DFT results

bare Pd(111) surface, surface Pd atom (bonded to 9 Pd, and to Mo of the adsorbate; 0.1 Å above the adsorbate-free surface's top heavy atom) beside intact adsorbed MoO2Cl2, adsorption density 0.95 nm⁻²
functional: r2SCAN ΔSCF on r2SCAN+rVV10 geometries
remark: its lab check passed, but had no case like this; at best metastable, as a reacted form is lower
Pd 3d5/2 binding energy (referenced to the Fermi level, calibrated to one measured line): 335.78 eV
XPS chemical shift of Pd 3d5/2 from the substrate component: 0.70 eV
Pd 3d5/2 BE shift from the substrate line (initial-state part only): 0.20 eV
Pd 3d5/2 final-state shift vs. the substrate line: 0.50 eV